{"compound": "hR24-WB3", "space_group": "R-3m", "method": "PET-MAD-S 1.6 (machine-learned potential)", "remark": "without LO-TO splitting", "highest zone-center phonon [cm⁻¹]": 977}
{"compound": "BaFe₂Sb₂", "space_group": "I4/mmm", "method": "PET-OMat-S (machine-learned potential)", "remark": "not the ground state; without LO-TO splitting", "highest zone-center phonon [cm⁻¹]": 242}
{"compound": "AgGaZr", "space_group": "F-43m", "method": "PBEsol", "remark": "without LO-TO splitting", "highest zone-center phonon [cm⁻¹]": 208}
{"compound": "O₂PdRh", "space_group": "R-3m", "system": "-3% [11-20] uniaxial strain", "method": "AM05", "remark": "without LO-TO splitting", "highest zone-center phonon [cm⁻¹]": 672, "experiment": "unstrained O2PdRh (delafossite, R-3m): highest zone-centre phonon 664 cm⁻¹ (A1g, highest of Raman-active modes only, Raman scattering)"}